Calculated properties

An O atom (bonded to 2 Ga and 1 Zn at 1.82 to 2.01 Å) in amorphous InGaZnO4 of low density (5.24 g/cm³) (defect-free, quenched sample 6) was studied in DFT (r2SCAN) (remark: such values missed their lab check; a learned potential made the glass), where its quadrupole coupling C_Q of ¹⁷O equals 4.25 MHz and its field-gradient asymmetry η equals 0.42.